Calculated properties

* amorphous InGaZnO₄ quenched at 3 K/ps, O atom (of a hydroxyl; neighbours In at 2.14 Å (which has 5 O), In at 2.25 Å (5 O); H at 0.979 Å; 0.98 Å from the defect) at interstitial H (charge +1; as a hydroxyl; nearest metals In at 2.6 Å, In at 2.6 Å, In at 2.6 Å, Zn at 2.7 Å and Zn at 3.0 Å): LAK on r2SCAN geometries (remark: such values missed their lab check; a learned potential made the glass) electric quadrupole coupling constant C_Q of the O-17 nucleus -5.67 MHz, quadrupolar asymmetry 0.42
* amorphous Ga-Zn oxide (Ga:Zn = 1:2), Ga atom (bonded to 4 O at 1.81 to 1.89 Å) (the higher in coupling of 2 such), defect-free, quenched sample 4: HSE06 on r2SCAN geometries (remark: such values missed their lab check; a learned potential made the glass) quadrupole interaction constant C_Q of the ⁷¹Ga nucleus 15.6 MHz
* Ca/Ti co-substituted wurtzite AlN with cation-site fractions of 16.7% Ca and 16.7% Ti, (0001) thin film, 0% epitaxial strain, one Al₃₂Ca₈Ti₈N₄₈ SQS supercell, lowest unconstrained path found for ferroelectric switching of 48 f.u.: r2SCAN (remark: not checked against measurements) ferroelectric switching barrier 49.9 meV per formula unit
* (0001) surface of β-Si₃N₄ bearing 6.0 NH₂ and 6.0 NH per square nanometer, band of the symmetric N-H stretch of hydrogen-bonded NH2 bonded to Hf and Si (one mode per cell) at the reacting site before the step N-HfCl3* + N2H4 → N-HfCl2(NHNH2)* + HCl (earlier: HfCl4 binds at N-H and loses Cl as HCl), supercell cross-section 1.5 nm²: rev-vdW-DF2 (remark: not checked against measurements) infrared intensity per cell for polarization perpendicular to the surface 8.9 km/mol
* unsupported (111) nanosheet comprising 6 cationic layers of orthorhombic Pca21-ZrO₂, polar axis along c, 1×2 supercell (92 Å²) with 2 OH⁻ adsorbed on the positive surface and 2 H⁺ on the negative, 1 Si substituting for Zr in the negative surface's outermost cation layer: one-shot HSE06 on r2SCAN+rVV10 orbitals and geometries (remark: not checked against measurements; sensitive to the arrangement of H; the k-mesh can miss a band edge) surface ionization energy at the positive end of the polarization 7.15 eV, ionisation energy at the polarisation's negative face 7.17 eV, depth of the conduction band minimum below the vacuum level of the positive polar face 1.85 eV, electron affinity E_vac − EC on the side with negative bound polarization charge 1.87 eV, computed VBM–CBM gap (counting any surface states) 5.30 eV
* clean RuO₂(110), ordered monolayer of the thiol C18H38S (R-SH → RS* + H*, R = octadecyl, H* on a surface anion), Γ = 2.55 molecules nm⁻², 1/cell: rev-vdW-DF2 (remark: this kind of calculation missed its lab check; r2SCAN+rVV10's magnetism here may be an artefact; such changes were mostly too negative; without spin, though the layer may be magnetic) work function change upon coating -0.74 eV
* freestanding rutile-type TiO₂ (P42/mnm) nanosheet with (001) faces and a thickness of 10 cation layers, 2×2 supercell of 84 Å², on each face 4 O sites each replaced by 2 F: r2SCAN+rVV10 (remark: not checked against measurements; the k-mesh can miss a band edge) electron affinity E_vac − EC (bulk EC, avg. of both faces) 6.42 eV
* aqueous cleavage of the Ge-Ge bond of GeH2-Ge on an edge of a ten-atom cage cut from germanium and capped with H, as on a (100) face (a cluster model of germanium) by water, 3 additional explicit water molecules, pure water, direct pathway without an adduct: ωB97M-V/SMD//B3LYP-D4 (remark: this method missed its lab check) electronic energy of the reactant complex relative to the isolated reactants -27.7 kJ/mol, electronic energy of the first intermediate relative to the separated reactants (with the bond broken and a new group on the center) 107.8 kJ/mol, TS2 electronic energy (H transfer, vs. free reactants) 111.6 kJ/mol, electronic energy of the post-cleavage intermediate Int2 (new ligand on the central atom) relative to the separated-reactant asymptote 107.4 kJ/mol, ΔE(TS3, H transfer) relative to isolated reactants 117.4 kJ/mol, electronic energy of the post-reactive complex measured from the reactants at infinite separation 6.8 kJ/mol